First-principles data

θ-Al2O3 in C2/m, F on O's site next to interstitial H, charge +1, spin 1/2, on the O site with 3 Al at a mean 1.83 Å, about C1 symmetry, nucleus: H with 1 O at 1.44 Å, part of the defect and with the most spin by PBEsol on HSE06 geometries (remark: this charge is never the stable one) → isotropic ¹H hyperfine coupling a 709 MHz, axial ¹H hyperfine coupling b (A∥ = a + 2b) 11.0 MHz, net spin on the atom (in its Voronoi cell) 0.470 electrons
amorphous In-Ga-O with In:Ga = 1:2, O atom (bonded to 3 Ga; 3.17 Å from the defect) at an O vacancy (charge +2; the missing O was bonded to 3 Ga; nearest metals Ga at 1.9 Å, Ga at 2.2 Å, Ga at 2.6 Å, In at 2.8 Å and Ga at 3.1 Å) by LAK on r2SCAN geometries (remark: such values missed their lab check; a learned potential made the glass; includes a lasting rearrangement of the glass) → quadrupole coupling C_Q of ¹⁷O 4.53 MHz